MnFe2Co2 (P3m1) was studied in DFT (r2SCAN), where its lattice constant a equals 2.565 Å and its lattice constant c equals 21.17 Å.
Zn replacing Ca (Zn_Ca) in CaCu2O3 (Pmmn) (1-in-8 replacement) was studied in DFT (r2SCAN), where its lattice constant a equals 4.039 Å, its lattice constant b equals 10.05 Å, its lattice constant c equals 3.507 Å, its mean distance from the doped site to its 6 nearest neighbours equals 2.213 Å and its change in volume per atom equals -2.386 %.
Within DFT (r2SCAN), a 2D sheet of InTe is found to have a lattice constant a of 4.346 Å and a height between the outermost atoms of 5.520 Å.
Within DFT (r2SCAN), S replacing O (S_O) (next to 4 La) in La2SnO5 (Pbam) (1-in-20 replacement) is found to have a lattice constant a of 6.701 Å, a lattice constant b of 9.802 Å, a lattice constant c of 3.441 Å, a mean distance from the doped site to its 4 nearest neighbours of 2.603 Å and a change in volume per atom of 3.748 %.
Mg3ScPt12 (P4/mmm) was studied in DFT (r2SCAN), where its lattice constant a equals 3.941 Å and its lattice constant c equals 15.76 Å.
Zr replacing W (Zr_W) in tungstenite (WS2) (P63/mmc) (1-in-8 replacement) was studied in r2SCAN+D3(BJ), where its lattice constant a equals 3.220 Å, its lattice constant c equals 12.26 Å, its mean distance from the doped site to its 6 nearest neighbours equals 2.494 Å and its change in volume per atom equals 2.129 %.
P replacing N (P_N) (next to 3 Ga and 3 In) in Sc3In2GaN6 (P-3m1) (1-in-18 replacement) was studied in DFT (r2SCAN), where its lattice constant a equals 3.262 Å, its lattice constant c equals 15.81 Å, its mean distance from the doped site to its 6 nearest neighbours equals 2.567 Å and its change in volume per atom equals 5.418 %.
Within DFT (r2SCAN), YNbSi (I4/mmm) is found to have a lattice constant a of 3.991 Å, a lattice constant c of 15.62 Å, a density of 5.604 g/cm³, a mean distance to the nearest neighbour of 2.822 Å and a shortest distance between two atoms of 2.765 Å.